Computed values

[PBE+D3] SnPbCs2Br6 (P4/mmm): calculated Eg = 1.19 eV
[PET-MAD-S 1.6 (machine-learned potential)] zinc-blende ZnTe: longitudinal sound speed in the polycrystalline material = 3.768 km s⁻¹, speed of sound (shear waves, polycrystal) = 2.079 km s⁻¹, Debye temperature ΘD from the average sound velocity = 225.7 K; vs experiment: longitudinal speed of sound = 3.8 km/s (298 K), Debye temperature = 223 K (zincblende, from elastic constants, low-temperature limit)